| crystal | symmetry | case | method | remark | result |
|---|---|---|---|---|---|
| GaCl (gallium monochloride) | C2/m, monoclinic | - | HSE06+D3 | - | theoretical direct band gap 1.467 eV |
| HfZrN₂ | P321, trigonal | - | r²SCAN | - | formation enthalpy -1.70 eV per atom |
| MgCd₇S₈ | P3m1, trigonal | Ag_Cd center (site 2 of 3), 1 in 14 | WC | doubtful | total spin moment per cell 0.483 μ_B; largest atomic spin magnetic moment 0.094 μ_B |
| IrRhZnIn | P4̄3m, cubic | - | MACE-MPA-0 (machine-learned potential) | - | bulk modulus B 165 GPa |
| Sc₄Ni₆SiGe | P3̄m1, trigonal | - | GGA-PBEsol | - | formation enthalpy -0.74 eV per atom |
| MoFePt₁₄ | P4/mmm, tetragonal | V_Pt× center (site 4 of 5), 32-atom cell, from the pure elements | GGA-PBEsol | - | energy of formation 1.44 eV |
| In₃Ga₂PAs₄ | Cm, monoclinic | - | SevenNet-l3i5 (machine-learned potential) | without LO-TO splitting | highest-frequency Γ mode without LO–TO splitting 322 1/cm |
| In₂Ga₃AsSb₄(010) surface | Imm2, orthorhombic | 6.6 Å film | r²SCAN | - | VBM depth below vacuum 4.65 eV |